DFT results

wurtzite ZnO (P63mc, #186), P_O center, q = -1, C3v / HSE06 at r2SCAN's lattice / average P–Zn bond length over 4 bonds to the defect P: 2.215 Å